DFT results

compound  system  theory  remark  oxygen-17 quadrupolar coupling C_Q [MHz]
amorphous InGaZnO₄ with a low mass density of 4.75 g cm⁻³  O atom (bonded to 3 In and 1 Zn at 1.97 to 2.37 Å), undefected host, quenched structure no. 6  r2SCAN with semicore states  such values missed their lab check; a learned potential made the glass  2.85